DFT results

HSE06 gives a hydrogen–bismuth defect pair (H<sub>i</sub>–Bi<sub>Si</sub>) in Si (silicon) (in its lowest form at each charge) a ΔE<sub>f</sub> (q = 0) at a hydrostatic volume change ΔV/V<sub>0</sub> = -1.5% of 152 meV, a ΔE<sub>f</sub> (q = 0) at a hydrostatic volume change ΔV/V<sub>0</sub> = +1.5% of -150 meV, a formation energy shift for q = 0 under -2% in-plane biaxial strain on (001), energetically preferred orientation of 249 meV, a formation energy shift for q = 0 under +2% in-plane biaxial strain on (001), energetically preferred orientation of -258 meV, a formation enthalpy change of the defect in charge state 0 with uniaxial loading along [110] to -1% strain, preferred orientation of 50 meV and a formation enthalpy change of the defect in charge state 0 with uniaxial loading along [110] to +1% strain, preferred orientation of -68 meV.